r2SCAN meta-GGA run on Al2Ni9Ta in P4/mmm finished: mean Bader atomic volume of tantalum = 12.1 Å^3, mean Bader atomic volume of nickel = 12.5 Å^3, mean Bader atomic volume of aluminum = 5.2 Å^3
r²SCAN+U run on Cl6In2Np in P42/mnm finished: mean Bader atomic volume of indium = 32.1 Å^3, mean Bader atomic volume of neptunium = 18.6 Å^3, mean Bader atomic volume of chlorine = 35.5 Å^3
r2SCAN meta-GGA run on In2Sc3 in R-3m finished: mean Bader atomic volume of scandium = 14.4 Å^3, mean Bader atomic volume of indium = 35.7 Å^3
r2SCAN meta-GGA run on S3TiV in P21/m finished: mean Bader atomic volume of titanium = 9.3 Å^3, mean Bader atomic volume of vanadium = 9.6 Å^3, mean Bader atomic volume of sulfur = 23.0 Å^3